Calculated properties

* Sc2Pt3Si2 in Pbam, r2SCAN structure, axes c < a < b: r2SCAN ballistic conductance per area (across the (111) plane) 0.167 ×10¹⁵ S/m²
* isolated slab with 12 metal-atom layers built from bulk P21/c HfO2 in the (110) orientation, pristine surface: r²SCAN+rVV10 (remark: not checked against measurements; the k-mesh can miss a band edge) electron affinity (from the bulk band edge, mean of both faces) 1.66 eV